Calculated properties

formula & symmetry & system & theory & remark & result \\
\hline
NiAl (nickel monoaluminide) & Pm-3m, cubic & N at a vacancy of Ni near Ni on Al's site & PBEsol + defect scattering theory & not checked against measurements & residual resistivity in the dilute limit 17.1 μΩ cm per at.% \\
HBr on an a-Ta2O5 surface with an OH density of 4.7 nm⁻² & - & molecular adsorption, coverage 0.79 nm⁻² & r2SCAN+rVV10 & one small patch, and a learned potential made the glass; the surface is metastable, as it has a lower form; at best metastable, as a reacted form is lower in r2SCAN+rVV10 & deformation energy of the surface 0.14 eV; deformation energy of the adsorbate 0.04 eV; interaction energy of the deformed adsorbate and surface -0.66 eV; nonlocal dispersion term of the adsorption energy -0.19 eV; zero-point energy change on adsorption 0.04 eV; highest harmonic wavenumber of the adsorbate 1960 cm-1 \\
a-SiO2 (1.4 free OH nm⁻²) & - & etch step (*O)3SiF + H2O(g) → (*O)2SiF(OH) + *OH (H2O breaking the Si-O back bond), at the silicon atom that originally has one 1.58 Å Si-F bond and 1.63, 1.63 and 1.65 Å Si-O bonds, losing the 1.65 Å bond, 1.45 nm² per cell & transition-state theory on r2SCAN+rVV10 & this method missed its lab check on barriers; a higher saddle may lie on the way; one patch of a glass that a learned potential made; one site of one small amorphous model; the barrier may be largely the molecule's release from another site; the surface is metastable, as it has a lower form & log10 of the rate of crossing the barrier in s⁻¹ (from the gas at 1 Torr, per free site, 250 °C) -2.6; log10 of the rate of crossing the barrier in s⁻¹ (from the gas at 1 Torr, per free site, 600 °C) -0.9; log10 of the rate constant of crossing the barrier in s⁻¹ (from the adsorbed state, 25 °C) -9.2; log10 of the rate constant of crossing the barrier in s⁻¹ (from the adsorbed state, 250 °C) 0.2; log10 of the rate constant of crossing the barrier in s⁻¹ (from the adsorbed state, 600 °C) 5.1 \\
W_Ga close to the interface of the a-SiO2/a-InGaZnO4 heterostructure, model no. 2 & - & 1.8 Å from interface 1 on the amorphous InGaZnO4 side & TASK & one site in one model; shallow levels aren't counted; includes a wider rearrangement of the stack & stable charge across the gap of amorphous InGaZnO4 3 e \\
perovskite SrHfO3 with 1 Hf replaced by Zn and 2 Sr by La in a supercell of 8 formula units & - & lowest-energy config. found, stress = 0, SG P1, pseudocubic a ≤ b ≤ c, single domain, 0 K, const. strain & r2SCAN+rVV10 with PBEsol's Born charges and ε∞ & not checked against measurements & permittivity between fields of ±1 MV/cm (along a) 27.4; polarization induced by 1 MV/cm (along a, in the stiffer sense) 2.33 μC/cm²; energy density stored at 1 MV/cm (along a, in the stiffer sense) 1.16 J/cm³; polarization induced by 1 MV/cm (along a, in the softer sense) 2.34 μC/cm²; energy density stored at 1 MV/cm (along a, in the softer sense) 1.17 J/cm³ \\
amorphous In-Ga-Zn oxide (In:Ga:Zn = 1:3:6) & - & Zn atom (bonded to 4 O at 1.95 to 2.04 Å), defect-free, quenched sample 6 & r2SCAN with semicore states & such values missed their lab check; a learned potential made the glass & quadrupole coupling C_Q of ⁶⁷Zn 19.9 MHz \\
amorphous HfAl2O5 & - & one Kr atom & r2SCAN+rVV10 & not checked against measurements; a learned potential made the glass; in some cells counted from a lower form of the glass & solution energy at the lowest site (from the free gas, negative if bound, median over 5 cells) 1.73 eV; solution energy at the lowest site with zero-point energy (from the free gas, negative if bound, median over 5 cells) 1.76 eV \\
w-aluminum nitride & - & V_Al-Ge_Al, charge -1, spin 1/2, about Cs symmetry, nucleus: N with 4 Al at 1.89 to 1.91 Å, 2.87 Å from the atom with the most spin & DD-PBE0 on HSE06 geometries & - & isotropic ¹⁴N hyperfine coupling a 4.11 MHz; axial ¹⁴N hyperfine coupling b (A∥ = a + 2b) 2.12 MHz; quadrupole coupling eQVzz/h of ¹⁴N 0.10 MHz; net spin on the atom (in its Voronoi cell) 0.036 electrons \\
bare CoSi2(111), ending in a Si-Co-Si trilayer & - & surface Co atom (bonded to 7 Si, and to Si of the adsorbate; 0.6 Å below the adsorbate-free surface's top heavy atom) beside reacted SiI4 (split into I2Si (on Co and Si) and 2 × I (on Co and Si)), coverage 0.91 per nm² & r2SCAN+rVV10 & other products may be lower & shortest bond length Co-Si 2.22 Å; longest bond length Co-Si 2.38 Å; bond length Co-Si (to the adsorbate) 2.19 Å \\
In adatom on freestanding monolayer 1T-ZrSe2 & - & - & dielectric-dependent range-separated hybrid r2SCAN & - & most stable charge with Fermi level in mid gap 1 e; highest stable charge 1 e; lowest stable charge 0.00 e \\
regular homopolar Ge-Ge bond near the GeO2/Ge(001) interface & - & 1.1 Å into the Ge from interface 1, total charge 0, reaction: Ge-Ge + HCl → Ge-Cl + H-Ge & HSE06 + transition-state theory with a kT/h prefactor & one path at one site in one model; may include a change elsewhere in the stack; not checked against measurements & log10 of the zero-point-corrected forward rate per second (at 125 °C) -10.7; log10 of the zero-point-corrected forward rate per second (at 400 °C) -0.8; log10 of the zero-point-corrected reverse rate per second (at 125 °C) 6.1; log10 of the zero-point-corrected reverse rate per second (at 400 °C) 9.1 \\
a-Al2O3 with an areal fluorine density of 7.2×10¹⁴ cm⁻² & - & ligand transfer F* + AlCl2(CH3) → Cl* + AlFCl(CH3), which hands Cl to a top Al atom (originally bonded to 2 O and 2 F), surface area of 1.11 nm² per cell & ωB97M-V//r2SCAN+rVV10 & r2SCAN+rVV10 missed its lab check on barriers; a higher saddle may lie on the way; one patch of a glass that a learned potential made; the surface is metastable, as it has a lower form & activation barrier (from the adsorbed state) 0.62 eV; transition-state energy (relative to the separated reactants) -1.30 eV; reverse barrier (from the adsorbed products) 0.17 eV; overall barrier (largest rise from any state to a later one, desorption included) 1.89 eV \\
hydroxylated hexagonal La2O3(0001), with 10.0 OH per nm² & - & reaction O-AlMe2* + H2O → O-AlMe(OH)* + CH4 (co-reactant's ligand exchange; following O-H* + AlMe3 → O-AlMe2* + CH4; the grafted Al is bonded to one O and one OH of the surface), 1.20 nm² cell & transition-state theory on r2SCAN+rVV10 & this method missed its lab check on barriers; a higher saddle may lie on the way; the barrier may be largely the molecule's release from another site & log10 of the rate constant of crossing the barrier in s⁻¹ (from the adsorbed state, 400 °C) 5.1 \\
zinc blende silicon carbide & - & Fe_Si center, 3C polytype, charge +1, spin 1/2, about D2d symmetry, nucleus: Si with 4 C at 1.88 to 1.92 Å, 3.09 Å from the atom with the most spin, mean of 4 alike & HSE06 & the ground state is unsure; may be spin-contaminated; the isotropic part lacks core polarization & isotropic ²⁹Si hyperfine coupling a -28.2 MHz; axial ²⁹Si hyperfine coupling b (A∥ = a + 2b) -2.15 MHz \\
free-standing pentagonal PdS2 ML with Ag on one Pd site & - & - & rev-vdW-DF2 & such values missed their lab check & transition level above valence band (+1/0) -0.04 eV; transition level below conduction band (+1/0) 1.34 eV; transition level relative to the vacuum level (+1/0) -5.82 eV; transition level above valence band (0/-1) 1.30 eV; transition level below conduction band (0/-1) 0.00 eV; transition level relative to the vacuum level (0/-1) -4.48 eV \\
silyl-transfer reaction MoOCl3 + Si2Cl6 → MoO(SiCl3)Cl2 + SiCl4 in the gas phase & - & - & ωB97X-D3(BJ) & - & reaction entropy at 298 K and 1 bar -14.6 J/(mol K); zero-point contribution to the reaction enthalpy 1.0 kJ/mol \\
Ru(tmm)(CO)3 adsorbed on Ru(10-15) precovered with 11.8 H per nm² & - & 1.69 nm² cell, tmm: trimethylenemethane & r2SCAN+rVV10//rev-vdW-DF2 & the same calculation in rev-vdW-DF2 missed its lab check on clean surfaces; a ligand is bound by another atom than usual; it may split as it lands & change in adsorption energy from the clean surface (positive if weaker) 1.29 eV \\
Si(111) with adsorbed H covering the rest of the surface & - & gain peak (mostly the antisymmetric B-H stretch of BH3 bonded to Si) in the infrared difference spectrum (after less before, reacting groups only, field normal to the surface, 20 cm-1 line width) of the step B2H6(g) → BH3* + BH3(g) (at two neighbouring top atoms (bare Si and bare Si)), in-plane cell area of 1.2 nm² & r2SCAN+rVV10 & the product may have lower forms & harmonic wavenumber 2501 cm-1 \\
clean Mo(110) & - & surface Mo atom (bonded to 10 Mo, and to O of the adsorbate; 0.1 Å above the adsorbate-free surface's top heavy atom; one of 2 alike) beside intact adsorbed (3-aminopropyl)triethoxysilane, adsorbed at a surface density of 0.65 × 10¹⁴ per cm² & r2SCAN+rVV10 & - & shortest bond length Mo-Mo 2.70 Å; longest bond length Mo-Mo 3.17 Å; bond length Mo-O (to the adsorbate) 2.27 Å \\
non-crystalline In–Ga–Zn oxide with [In]:[Ga]:[Zn] = 5:1:6 & - & Zn atom (bonded to 4 O; to 5 O without the defect; 3.22 Å from the defect) at an O vacancy holding two H (charge +2; as one H on metal and a hydroxyl; the missing O was bonded to 1 In and 2 Zn; nearest metals Zn at 1.9 Å, Zn at 2.0 Å, In at 2.2 Å, Zn at 2.7 Å and Zn at 3.1 Å) & r2SCAN & such values missed their lab check; a learned potential made the glass & quadrupole coupling C_Q of ⁶⁷Zn -17.2 MHz; field-gradient asymmetry η 0.86 \\
GeH4 on hydroxylated β-Ga2O3(010) with 5.8 nm⁻² terminal and 5.8 nm⁻² bridging OH & - & molecular adsorption, coverage 0.73 nm⁻² & rev-vdW-DF2//r2SCAN+rVV10 & not checked against measurements & adsorption energy (negative if bound) -0.25 eV \\
ordered In0.75Al0.25As & P-43m, cubic & Sr_Al center, alloy with an ordered atomic arrangement & DD-RSH-CAM & - & distance from the Sr atom to its nearest neighbour, As (charge 0) 2.91 Å; displacement of the Sr atom from the lattice site (charge 0) 0.62 Å; distance from the Sr atom to its nearest neighbour, As (charge -1) 2.90 Å; displacement of the Sr atom from the lattice site (charge -1) 0.43 Å \\
reaction AlI* + H* → Al* + HI* on Al/Cu-terminated η2-CuAl(001) (axes b < c < a) & - & - & RPBE//rev-vdW-DF2 & the path's real top is probably higher; probably too high; only an estimate, as no saddle converged & activation barrier from the separately adsorbed reactants 1.58 eV \\
gaseous BCl2(NiPr2) & - & name: dichloro(diisopropylamino)borane & binary-encounter-Bethe (BEB) theory on Hartree-Fock orbitals with an ωB97M-V threshold & not checked against measurements & electron energy at the peak of the ionization cross section 76 eV \\
a-InZnO (In:Zn = 1:3) & - & O atom (neighbours Zn at 1.97 Å (which has 4 O), Zn at 1.98 Å (3 O), Zn at 2.07 Å (4 O), In at 2.31 Å (5 O); 2.62 Å from the defect) at an O vacancy holding one H (charge +1; as H on metal; the missing O was bonded to 2 In and 2 Zn; nearest metals Zn at 1.9 Å, Zn at 2.2 Å, In at 2.4 Å, In at 2.4 Å and Zn at 3.1 Å) & LAK on r2SCAN geometries & such values missed their lab check; a learned potential made the glass & quadrupole coupling C_Q of ¹⁷O 1.72 MHz; field-gradient asymmetry η 0.68 \\
ferroelectric orthorhombic hafnium oxide & - & Zr_Hf-Si_Hf, charge -1, C1 symmetry, atom: the defect's Si, with 3 O as neighbours & r2SCAN & - & single-atom (Einstein) wavenumber (stiffest axis, with all other atoms held) 542 cm-1; single-atom (Einstein) wavenumber (middle axis, with all other atoms held) 493 cm-1; single-atom (Einstein) wavenumber (softest axis, with all other atoms held) 421 cm-1 \\
F-43m AlAs with [Sn_Al] = 1.4×10²¹ cm⁻³ (6.25% of Al sites) & - & regularly spaced neutral dopants, constrained to the pristine r2SCAN cell, no SO coupling & r2SCAN & not checked against measurements & Fermi level above the conduction band edge (undoped host with as many electrons in rigid bands) 0.485 eV; density of states at the Fermi level (undoped host with as many electrons in rigid bands) 5.2e+21 per eV per cm³ \\
diffusion of Sn along the coincidence interface between Ir(111) and Ti-terminated TiN(111) & - & near-coincidence 16:13 cell, rotated through 13.9°, TiN layer under 0.8% and 0.8% in-plane strain & r2SCAN & this method missed its lab check; an idealized interface & energy of the substitutional Sn above the most stable state of Sn there 0.00 eV \\
second transition state in the aqueous cleavage of the Si-C bond of Si(OH)3-CH3 (a cluster model of a low-k organosilicate) by acid hydrolysis with H3O⁺ & - & 6 further explicit waters, etchant at 1 mol/L, dissociative path; at this point: H transfer & B3LYP-D4/C-PCM & - & Si-C distance (bond to the leaving group) 3.053 Å; magnitude of the imaginary frequency 533 cm-1 \\
SiHCl3(ads) → SiCl3(ads) + H(ads) on tetragonal WSi2(112) (Si termination, Si precoverage 14.5 nm⁻²) & - & in-plane cell area 1.24 nm² & rev-vdW-DF2 & this method missed its lab check on clean surfaces' barriers; the surface itself rearranges; the search may have missed a lower arrangement of the layer & reverse activation barrier from the separately adsorbed products 1.99 eV \\
gaseous CrO2(OH)(OtBu)⁺ & - & doublet, cation of: (tert-butoxo)(hydroxo)dioxochromium & ωB97X-D3(BJ) & the ion is at best metastable & zero-point energy 3.964 eV \\
aqueous [Pt(C5H7O2)(OH)3(H2O)2] & - & octahedral, singlet, ligand bound by 1 C; ligand, in any protonation state: acetylacetonate & ωB97M-V/SMD//B3LYP-D4 with no outer waters & - & intrinsic atomic orbital charge on Pt 1.56 e; intrinsic atomic orbital charge on the acetylacetonate ligand -0.24 e; mean intrinsic atomic orbital charge per hydroxide ligand -0.56 e; mean intrinsic atomic orbital charge per water ligand 0.18 e; intrinsic atomic orbital charge on the most positive H 0.449 e \\